DFT results

MGGAC gives the (0001) In₂Te surface [P3̄m1] (22.1 Å thick) a density of states N(E) averaged over approximately EF ± 0.2 eV of 0.304 states/eV per atom.

HISS gives a sheet of Re2SSeTe2 [P-1] (2 layers) an E_vac − E_CBM of 3.99 eV.

r²SCAN+rVV10 gives the (112̄0) NiZr₂P₂ surface [P6₃/mmc] (5.6 Å thick) a density of states N(E) averaged over approximately EF ± 0.2 eV of 0.545 states/eV per atom.

r²SCAN+D3(BJ)-ATM+SOC predicts that Ir₂Nb₂Ca [I4/mmm] has a density of states N(E) averaged over approximately EF ± 0.4 eV of 0.493 states/eV per atom.

r²SCAN+SOC predicts that the (100) SnPb₄SSe₄ surface [C2/m] (12.3 Å thick) has an E_vac − E_CBM of 4.01 eV.

DFT (PBEsol) predicts that Ni on the Cu site in Al₂CuCo [Fm3̄m] (1 of 8 replaced) has an energy of substitution of -0.97 eV.

HSE06 hybrid DFT gives the (101̄0) MnScGe surface [P6̄2m] (5.6 Å thick) a magnetic moment of 1.29 Bohr magnetons per atom.

PBEsol+DMFT gives Ba2HfMoO6 [Fm-3m] a maximum long-time d-shell magnetic moment in the paramagnetic phase of 1.687 Bohr magnetons and a largest equal-time local magnetic moment of any d shell of 2.118 Bohr magnetons.

MACE-MPA-0 (machine-learned potential) gives Te on the Sb site in AlGa₅P₄Sb₂ [Pmm2] (1 of 8 replaced) an energy of substitution of -0.42 eV.

r2SCAN meta-GGA predicts that the (112̄0) Mo₃W₄ surface [R3m] (4.4 Å thick) has a ⟨dNN⟩ of 2.581 angstrom, an extent of the slab's atomic coordinates along the surface normal of 2.100 angstrom and a shortest interatomic distance d_min of 2.577 angstrom.

HSE06 hybrid DFT predicts that the (110) YLa₄Mg₃ surface [P4/mmm] (5.4 Å thick) (remark: doubtful: it includes the strain energy of another functional's geometry) has a surface energy of 0.80 J/m^2.

DFT-LDA gives the neutral Te self-interstitial in Bi₂Ba₂O₂Te₃ [C2/m] (27-atom simulation cell, with respect to the elemental phases) (remark: doubtful: it includes the strain energy of another functional's geometry) an E_f of 1.44 eV.